Formula & Symmetry & Method & Result \\
\hline
gold copper aluminum telluride AuCuAl2Te4 & I-42m, tetragonal & DFT-r2SCAN & softest optical mode frequency at q = 0 (negative if unstable) 36.46 cm^-1 \\
intermetallic SrMgIrGa & R3m, rhombohedral & rVV10 & mean atomic volume 24.1 A^3/atom \\